Calculated properties

At the PBE level, Ag6STeI2 (C2, monoclinic) (-1.5% [001] uniaxial strain) shows an electron band mass of 0.09 m₀.
At the PBEsol level, MgZnSeTe (Pmm2, orthorhombic) shows an electron band mass of 0.14 m₀.
According to PBE, Be4TeSe3 (P-43m) has an electron band mass of 0.32 m₀.
At the PBEsol level, InAlN2 (P3m1) (+1% biaxial strain in the (0001) plane) shows an electron band mass of 0.14 m₀.
According to PBE, KScPBr (R3m) has an electron band mass of 1.43 m₀.
At the mBJ level, caustic soda (NaOH) (R3m, rhombohedral) (applied [0001]–[11-20] shear of +2.25%) shows an electron band mass of 0.61 m₀.
According to LDA, PbAl2S4 (Cccm, orthorhombic) has an electron band mass of 0.49 m₀.
At the r2SCAN+D3(BJ) level, SiSe2 (Ibam) (-3.6% uniaxial strain along [001], other dimensions held) shows an electron band mass of 0.66 m₀.